Calculated properties

* VIr8Ni2(100) (space group C2/m), 19.5-Å-thick slab: MS1 theoretical band gap 0.00 eV
* NiTa2O6(001) (space group P4_2/mnm), 9.0-Å-thick slab: HSE06 hybrid DFT theoretical band gap 3.97 eV
* Cs2MoOF5 (space group I4mm), (100) surface, 12.9 Å film: HSEsol theoretical band gap 3.02 eV
* Li8S3O (space group Pm-3m): GW (G0W0@PBE) theoretical band gap 4.79 eV